Calculated properties

According to DFT-r2SCAN, Cu2HgPbS3Se (Cm, #8) has a density of states within about 0.2 eV of the Fermi level of 0.240 states/eV per atom.